Simulation summary

optB88-vdW//rev-vdW-DF2 run on reaction HCOOH* → HCO* + OH* on Ru(0001) precovered with 1.3 dmbd per nm², 1.59 nm² cell, dmbd: 2,3-dimethylbutadiene (remark: the same calculation in rev-vdW-DF2 missed its lab check on clean surfaces' barriers; an adsorbed state may be short-lived) finished: reverse activation barrier from the separately adsorbed products = 0.59 eV
r2SCAN ΔSCF run on amorphous InGaZnO4 cooled from the melt at 3 K/ps, Ga atom (neighbours O at 1.81, 1.84, 1.86 and 1.88 Å; nearest metal Zn at 2.95 Å), pristine, quenched model 6 (remark: not checked against measurements; a learned potential made the glass) finished: core-level Ga 2p binding-energy shift (relative to its element's mean in the defect-free film) = 0.07 eV